Calculated properties

Q: What does RPBE give for the Ir2ZrMgSb2 (101) surface (No. 115)?
A: The adsorption energy of whole CH4 in RPBE is -0.11 eV and the energy of CH4's fragments side by side in RPBE is -0.54 eV.